Computed values

compound & system & theory & mean ruthenium–amine nitrogen bond length [Å] & average Ru–OH bond length [Å] & mean Ru–O(H2O) bond length [Å] & total number of HBs donated to the outer solvating waters & H-bond count with outer waters (solute as acceptor) \\
\hline
aqueous [Ru(C2H8N2)(OH)(H2O)3]²⁺ & octahedral, doublet, ligand bound by 2 amine N; ligand, in any protonation state: ethylenediamine & B3LYP-D4/C-PCM with 12 explicit outer waters & 2.088 & 1.971 & 2.111 & 9 & 2 \\